Calculated properties

Calculations on In2GaPBi2 in No. 156 with WC yield a theoretical VBM–CBM gap of 0.00 eV.
With HSEsol, we obtain for MoMnFeAl in P4mm (+3.6% biaxial strain in the (100) plane, other dimensions held) a theoretical VBM–CBM gap of 0.00 eV.
Calculations on MnW2Se4Te2 in No. 156 with HSE12 (remark: not the ground state) yield a theoretical VBM–CBM gap of 0.00 eV.
With HSE, we obtain for Al2S3 in I41md a theoretical VBM–CBM gap of 4.26 eV. Measurements on Al2S3 (α, P61) find a band gap of 4.1 eV (300 K).
With GGA-PBEsol, we obtain for Mg2GeTe4 in No. 121 a theoretical VBM–CBM gap of 0.91 eV.
Calculations on Ga3PAs2 in No. 119 with TASK yield a theoretical VBM–CBM gap of 2.09 eV.
Calculations on Nb2HfN in No. 129 (+3% (001) biaxial strain, out-of-plane dimension fixed) with r²SCAN yield a theoretical VBM–CBM gap of 0.00 eV.
With HSE, we obtain for Ga2AgNaS4 in No. 82 a theoretical VBM–CBM gap of 2.92 eV.
With PBE0, we obtain for Al5P2As3 in No. 119 (+2% (110) biaxial strain, out-of-plane dimension fixed) a theoretical VBM–CBM gap of 2.72 eV.
With GGA-PBEsol, we obtain for EuMg2As2 in No. 164 (-1.5% (0001) biaxial strain, out-of-plane dimension fixed) a theoretical VBM–CBM gap of 0.00 eV.
Calculations on Al2GaBP4 in No. 25 (pressure: 1.5 GPa) with RS-DDH yield a theoretical VBM–CBM gap of 1.56 eV.
With HISS+SOC, we obtain for AlTa2B in No. 194 a theoretical VBM–CBM gap of 0.00 eV.